Calculated properties

* non-crystalline HfO$_2$ with 6.7 surface OH groups per square nanometer, Hf(NO3)4 adsorbed on a full inhibitor layer of aniline (bound by aniline + OH* → C6H6N* + H2O; 4.2 per nm²), lateral cell area: 1.19 nm²: transition-state theory on r2SCAN+rVV10 (remark: not checked against measurements; one patch of a glass that a learned potential made; with estimated vibrations) log10 of the rate constant of molecular desorption in s⁻¹ (150 °C) 12.9